compound & space group & system & functional & remark & result \\
\hline
low-density a-InGaZnO4 (ρ = 5.53 g/cm³) & - & H atom (of a hydroxyl; nearest O at 0.982 and 1.77 Å; its O has In at 2.20 Å (which has 4 O), In at 2.38 Å (6 O), In at 2.50 Å (5 O)) at interstitial H (charge -1; as a hydroxyl; nearest metals Ga at 2.4 Å, In at 2.6 Å, In at 2.8 Å, Ga at 2.8 Å and In at 2.8 Å) & LAK on r²SCAN geometries & such values missed their lab check, which had only other elements; a learned potential made the glass; the structure isn't a minimum in HSE06; metals trap two of the electrons, and in HSE06 such forms are almost never as stable as charge +1; includes a lasting rearrangement of the glass & NQCC C_Q for ²H 0.237 MHz; quadrupole asymmetry parameter η 0.07 \\
amorphous InGaZnO_x (In/Ga/Zn molar ratio 2/1/1) & - & H atom (neighbours Ga at 1.60 Å (which has 3 O), In at 2.21 Å (4 O); nearest O at 2.82 and 2.87 Å) at an O vacancy holding one H (charge +1; as H on metal; the missing O was bonded to 1 In, 1 Ga and 1 Zn; nearest metals Ga at 1.8 Å, In at 2.3 Å, Zn at 2.6 Å, Ga at 3.3 Å and Zn at 3.5 Å) & r2SCAN & such values missed their lab check, which had only other elements; a learned potential made the glass & NQCC C_Q for ²H 0.068 MHz; quadrupole asymmetry parameter η 0.22 \\
ZrCo2Si2 & I4/mmm, no. 139 & relaxed using the r2SCAN functional & r²SCAN + Boltzmann transport with a constant mean free path & not checked against measurements & three-axis-averaged transverse orbital Δρ/ρ(0) at Bℓ = 100 T nm (ℓ the mean free path) 0.83 %; three-axis-averaged transverse orbital Δρ/ρ(0) at Bℓ = 1000 T nm (ℓ the mean free path) 29 %; longitudinal orbital magnetoresistance Δρ/ρ at Bℓ = 100 T nm, averaged over three axes 0.32 %; longitudinal orbital magnetoresistance Δρ/ρ at Bℓ = 1000 T nm, averaged over three axes 8.5 % \\
nickel monosilicide & Pnma, no. 62 & randomly distributed N interstitials, mean over directions with stationary atoms, 6.2 defects for every 100 sites of the host lattice & PBEsol + Kubo-Greenwood & not checked against measurements; a cell changed shape, which a film might not allow & residual (zero-temperature) resistivity 124 micro-ohm cm; ρ_res/c (c = defect concentration) 20 μΩ cm per % of sites \\
gaseous GeCp(OH) & - & name: (cyclopentadienyl)(hydroxo)germanium & ωB97M-V//ωB97X-D3(BJ) & - & energy change on relaxation and rearrangement of the cation after vertical ionization -0.53 eV \\
Ge4Se3S & P-1, no. 2 & chromium interstitial defect, atomically ordered alloy & HSE06 & a lower state may be missing; unreliable, as a larger cell changes the relaxation energy greatly; this method missed its lab check on levels & relaxation energy E_rel (electron capture, initial charge +2) 0.19 eV \\
reaction Ir(acac)(CO)2* → Ir(CH3C(O)CC(CH3)O)(CO)2* + H* on Ir(111) precovered with 5.0 O per nm² & - & 1.61 nm² cell, acac: acetylacetonate & r²SCAN+rVV10//rev-vdW-DF2 & this method puts whole depositions too far uphill & reaction energy relative to isolated adsorbed species, without coadsorbate interactions -0.27 eV \\
gas-phase reaction Al(N(CH3)2)2(Me-amd) → AlH(N(CH3)2)(Me-amd) + CH3NCH2 & - & Me-amd: N,N'-dimethylacetamidinate & ωB97M-V//PBE0-D3(BJ) & not checked against measurements & 298 K enthalpy of reaction 165.1 kJ mol⁻¹ \\
the gas-phase reaction BH2(SiH3) → BH(SiH3) + H & - & - & CCSD(T)//PBE0-D3(BJ) & not checked against measurements & ΔH_diss(298 K) of the bond 421.4 kJ mol⁻¹ \\
gas-phase reaction Al(dmap)I2 → Al(CH3N(CH2)CH2CH(CH3)O)I + HI & - & dmap: 1-dimethylamino-2-propoxide & transition-state theory on r²SCAN-D4//PBE0-D3(BJ) with Lindemann falloff & the same calculation in ωB97M-V missed its lab check on main-group rates; the saddle lies below the separated products; a bond opens before this saddle, over an unknown barrier & upper-limit log10 k (k in s⁻¹) at 300 °C with 100 Pa of N2 as bath gas -10.5 \\
the gas-phase dissociative ionization e⁻ + NbCl4(NHMe) → NbCl3(NHMe)⁺ + Cl + 2 e⁻ & - & - & PBE0-D3(BJ)//ωB97X-D3(BJ) & not checked against measurements & thermodynamic threshold (T = 0 K) 10.19 eV \\
CH3NH on the Si-terminated PtSi(011) surface (axes b < a < c) & - & - & optB88-vdW//rev-vdW-DF2 & the same calculation in rev-vdW-DF2 missed its lab check & ΔE_f (vs. CH4(g), NH3(g), H2(g)) -0.37 eV \\
Mo(110) (clean surface) & - & Ti atom (in ClTi; bonded to Cl, and to 4 Mo of the surface) of the adsorbed product of the step TiCl2* → TiCl* + Cl* (earlier: TiCl4 dissociates at its bond to Cl, then the fragment gives Cl to the face), adsorbate coverage of 0.89 per nm² & PBEsol ΔSCF on r²SCAN+rVV10 geometries & not checked against measurements; the product may have lower forms; less sure for a transition metal in a compound & shift in Ti 2p3/2 core ionisation energy (binding energy plus adsorbate-free surface work function) relative to titanium attached to 4 Cl in TiCl4 gas -5.95 eV \\
polar Pca2₁ orthorhombic ZrO2 & - & epitaxially strained to the (001) plane of the polar phase at -2% biaxial strain, in its own lowest-energy orientation & RPA@r²SCAN on r²SCAN+rVV10 geometries & not checked against measurements & total energy difference with respect to the Pca2_1 ferroelectric film -14.3 meV per formula unit \\
C at the Σ9 (221)[1-10] symmetric tilt grain boundary in fcc Cu & - & 1.3 solute atoms/nm² & RPBE & the same calculation in r2SCAN missed its lab check & segregation energy at the most stable site, relative to the most stable site in bulk Cu (negative = bound) -0.42 eV \\
diamond-cubic germanium & Fd-3m, no. 227 & magnesium interstitial defect & DD-RSH-CAM & - & r_min(Mg–Ge), charge state q = +2 2.59 Å \\